Simulation summary

Formula, Case, Method, Remark, "I 3d5/2 BE (vs. E_vac of the adsorbate-free surface, one-point calibration to experiment) [eV]"
"Si(100)-(2×1), with one OH and one H on each dimer, and every OH on the same side of the row", "I atom (bonded to Si of the surface; accepting an H bond from O) of reacted HI (split into I (on Si) and H (on Si)), coverage 0.85 per nm²", PBEsol ΔSCF on r2SCAN+rVV10 geometries, "its lab check passed, but had no case like this; the surface is metastable, as it has a lower form; other products may be lower", 624.23
AlN(10-10) (clean surface), "I atom (bonded to Si, and to Al of the surface) of intact adsorbed SiH2I2, θ = 1.08 nm⁻²", r2SCAN ΔSCF on r2SCAN+rVV10 geometries, "its lab check passed, but had no case like this; at best metastable, as a reacted form is lower", 624.90